DFT results

Compound, Space group, Theory, Average electron effective mass [m0]
monoclinic Cd3S2Se, No. 8, r2SCAN, 0.13
tetragonal BaSrOTe, No. 123, MS2, 0.33